Simulation summary

compound  space group  functional  remark  K_0 [GPa]
cubic Ba2CrNbO6  Fm-3m, cubic  PBEsol  not the ground state  174
Pb4Po3Te  Pm-3m  optB88-vdW  -  40
orthorhombic MgZnLa2Ge2  Immm, orthorhombic  PET-MAD-S 1.6 (machine-learned potential)  -  52
tetragonal MgLi2SiS4  I-42m, tetragonal  r2SCAN  -  47
La3NiAl3Ge2  P-62m  MACE-MPA-0 (machine-learned potential)  -  68
hexagonal TlYbSe2  P6_3/mmc, hexagonal  PBEsol  -  47
In3AlO6  Cmc21  PBEsol  -  161
MnFe3  P2/m  MEAM (force field)  -  160